Simulation summary

Formula  Space group  System  Functional  Remark  Result
amorphous oxide with a metal composition of In:Ga:Zn = 2:2:1  -  Ga atom (bonded to 4 O; 3.61 Å from the defect) at interstitial H (charge -1; as H on metal; nearest metals In at 1.8 Å, In at 2.1 Å, Ga at 3.3 Å, Zn at 3.4 Å and In at 3.6 Å)  HSE06 on r2SCAN geometries  such values missed their lab check; a learned potential made the glass; usually not the lowest form at this charge; the sign means little, as η is near 1  ⁷¹Ga quadrupolar coupling constant C_Q 14.4 MHz
ScAlGe  Cmcm  r2SCAN structure, axes a < c < b  r2SCAN  -  average Fermi velocity 6.61 ×10⁵ m/s